SrZnBiF (P4/nmm) by HSE06 -> theoretical band-gap energy 0.46 eV
discandium carbide (P-3m1), (10-10) facet, t_film = 14.2 Å by r2SCAN -> vacuum work function 2.86 eV
TiNbCAs (P-3m1), (11-20) facet, t_film = 6.5 Å by HSE06 (remark: doubtful: it includes the strain energy of another functional's geometry) -> specific surface energy 2.41 J/m^2
CrPdAs (Pnma), (0 1 0) facet, t_film = 5.7 Å by r2SCAN -> mean distance to the closest neighbouring atom 2.504 Å, height difference between the highest and lowest nuclei in the film 4.100 Å, separation of the closest pair of atoms 2.443 Å
LiMg2Ni3H9 (P-3m1) by HSE06 (remark: doubtful: it includes the strain energy of another functional's geometry) -> ΔH_f -0.23 eV atom⁻¹
Y2Au3Al4Sn (C222), Ga-on-Al substitution (Ga_Al) (site 1 of 3), site fraction 1/12 by PBEsol (remark: doubtful: it relaxed to a cell whose proportions differ from the given one's by over 8%) -> DOS within ~0.4 eV of E_F 0.315 states/eV per atom
Hf5In3 (P63/mcm), Ta-on-Hf substitution (Ta_Hf) (8-fold site), site fraction 1/20 by HSE06 (remark: doubtful: it includes the strain energy of another functional's geometry) -> substitutional energy 0.23 eV
NaICl2 (P63/mmc), (11-20) facet, t_film = 10.9 Å by optB86b-vdW -> CBM depth below vacuum 4.32 eV
Ga4NP2As (Cm), C-on-N substitution (C_N), site fraction 1/4 by r2SCAN -> substitutional energy 1.78 eV
InB26P27 (F-43m) by DD-PBE0 -> theoretical largest eigenvalue gap in the neighborhood of the Fermi level 1.546 eV, theoretical HOMO-LUMO energy gap ΔE_HL 1.546 eV
ordered W0.5Mo0.5S0.5SeTe0.5 (P3m1), Sb-on-Se substitution (Sb_Se) (site 2 of 4), site fraction 1/12 by rVV10 (remark: doubtful) -> cell spin magnetic moment 0.455 μ_B, highest spin moment of any atom 0.058 μ_B
Ti3FeIr2 (P4/mmm), (1 0 1) facet, t_film = 14.0 Å by TASK -> DOS within ~0.2 eV of E_F 0.547 states/eV per atom
ordered In0.5Ga0.375Al0.125Sb (Cm), neutral In on the Ga site (In_Ga) (site 3 of 3), 32-atom supercell, referenced to the pure elements by HSE06 (remark: doubtful: it includes the strain energy of another functional's geometry) -> energy of formation -0.03 eV
NiGeP3 (Cc), neutral Ni vacancy, 30-atom cell by r2SCAN+rVV10 -> DOS within ~0.4 eV of E_F 0.264 states/eV per atom
MgLu2Ge2 (P4/mbm), (1 0 0) facet, t_film = 7.1 Å by HSE06 -> vacuum work function 3.28 eV
stannite-type Cu2MnGeSe4 by r2SCAN -> DOS within ~0.4 eV of E_F 0.121 states/eV per atom, spin polarisation in the vicinity of the Fermi level 11.57 %, highest spin moment of any atom 4.268 μ_B
calcium thiosilicate (Ama2) by r2SCAN -> theoretical largest eigenvalue gap in the neighborhood of the Fermi level 3.560 eV, theoretical HOMO-LUMO energy gap ΔE_HL 3.560 eV
Ag4Cu (C2/c), (0 0 1) facet, t_film = 6.9 Å by MEAM (force field) -> specific surface energy 0.80 J/m^2
Ca2AgTeO6 (P1), neutral interstitial Ag (Ag_i), supercell of 30 atoms by mBEEF -> DOS within ~0.4 eV of E_F 0.211 states/eV per atom
Mg3MnO4 (Cmmm), Ni-on-Mn substitution (Ni_Mn), site fraction 1/8 by PBEsol+DMFT -> maximum dynamically screened moment of a d shell in the paramagnetic state 4.836 μ_B, max. d-shell μ_inst 4.851 μ_B
ordered Mn2Ga0.5Al2.5 (C2/m), (1 0 0) facet, t_film = 5.9 Å by PBEsol -> specific surface energy 2.07 J/m^2
CrTi2ZrN4 (I4/mmm), neutral Ti vacancy (V_Ti), 32-atom supercell, referenced to the pure elements by r2SCAN -> energy of formation 2.95 eV
Ru2CoPtAl4 (Cmmm), neutral Pt-on-Ru antisite, 32-atom cell by BEEF-vdW -> DOS within ~0.4 eV of E_F 0.306 states/eV per atom, spin polarisation in the vicinity of the Fermi level 3.11 %, cell spin magnetic moment 1.369 μ_B, highest spin moment of any atom 0.530 μ_B
Y3InN2 (P63/mmc), Lu-on-Y substitution (Lu_Y) (3-fold site), site fraction 1/18 by r2SCAN+SOC -> DOS within ~0.4 eV of E_F 0.332 states/eV per atom